{"formula": "AlBiNi2", "sg": "Pmn21", "xc": "DFT-LDA", "ΔEf [eV per atom]": -0.23}
{"formula": "MnP-type palladium monogermanide", "xc": "DFT (r2SCAN)", "density of states within about 0.4 eV of the Fermi energy [states/eV per atom]": 0.262}
{"formula": "beta-zirconium nitride chloride", "case": "2D slab, 1L", "xc": "DFT-LDA", "ionization energy [eV]": 6.78}
{"formula": "α-cesium chloride", "sg": "Pm-3m", "case": "(110) surface plane, film 11.5 angstroms in thickness", "xc": "DFT (PBEsol)", "conduction band minimum below the vacuum level [eV]": 0.96}
{"formula": "CSi3", "sg": "P-4m2", "case": "C_Si[0] (next to 2 C), +1.2% biaxial (001) strain, 32-atom supercell, C-rich conditions", "xc": "DFT (PBEsol)", "formation energy E_f [eV]": 2.76}
{"formula": "I8PbSn3", "sg": "P-3m1", "xc": "PBE+D3(BJ)", "bulk modulus B [GPa]": 14}
{"formula": "rhombohedral bismuth telluride", "case": "2D slab, 1L", "xc": "CHGNet 0.3.0+D3(BJ) (machine-learned potential)", "cleaving energy [J m-2]": 0.37}
{"formula": "Cd5S3Se2", "sg": "R3m", "case": "Vac_S[0] (site 1 of 3), 30-atom host supercell, chemical potentials taken from the elemental phases", "xc": "PBE+D4", "remark": "doubtful: it includes the strain energy of another functional's geometry", "formation energy E_f [eV]": 2.99}
{"formula": "CoOPdSe", "sg": "R3m", "case": "(11-20) surface plane, film 6.3 angstroms in thickness", "xc": "PET-MAD-S 1.6 (machine-learned potential)", "surface energy γ [J m-2]": 0.85}
{"formula": "chromium silicon telluride (CrSiTe3)", "sg": "R-3", "case": "Ga_Si, 1-in-6 replacement", "xc": "PBE+D3(BJ)", "unit-cell edge length a [Å]": 6.786, "lattice parameter c [Å]": 19.25, "average distance from the dopant site to its 4 nearest neighbors [Å]": 2.554, "volume change per atom [%]": -1.628}
{"formula": "MgZnO2", "sg": "P3m1", "case": "N substituting for O (site 2 of 6), 4.17% N", "xc": "DFT (PBE)", "computed largest eigenvalue gap in the neighborhood of the Fermi level [eV]": 1.101, "computed energy separation between the highest filled and lowest empty states [eV]": 0.000, "measured": "Mg0.5Zn0.5O (alloy): band gap = 4.5 eV (film, metastable solid solution)"}
{"formula": "cubic boron nitride", "case": "(110) surface plane, film 9.0 angstroms in thickness", "xc": "HSE06@PBE", "computed energy gap [eV]": 3.78, "measured": "bulk BN (zincblende, F-43m): band gap = 6.2 eV (298 K)"}
{"formula": "WGeSi", "sg": "Amm2", "xc": "DFT (PBE)", "unit-cell edge length a [Å]": 9.308, "b lattice parameter [Å]": 4.651, "lattice parameter c [Å]": 8.073}
{"formula": "ilmenite-type magnesium metastannate", "case": "(0001) surface plane, film 14.3 angstroms in thickness", "xc": "DFT (PBE)", "computed energy gap [eV]": 2.78, "measured": "MgSnO3 (phase not stated): optical gap = 3.38 eV (film, direct allowed, spray-deposited from 1:1 Mg:Sn solution, annealed at 500 C, Tauc plot)"}
{"formula": "face-centered cubic palladium", "xc": "PBE+D2", "density of states within about 0.2 eV of the Fermi energy [states/eV per atom]": 2.123, "mean Fermi speed [10⁵ m/s]": 2.930}
{"formula": "Al2GaInSb4", "sg": "Pm", "xc": "DFT (PBEsol)", "atomic volume [Å³/atom]": 30.4}